Computed values

Calculations on interstitial Cd in HgCd2S3 [Cc] (in the growth that favours it most) with r²SCAN+rVV10 with HSE06 band edges (remark: further charges may be stable) yield an E_f(q = +2, EF = E_VBM) of -0.49 eV, an E_f(q = +1, EF = E_VBM) of 0.99 eV and an E_f(q = 0, EF = E_VBM) of 2.50 eV.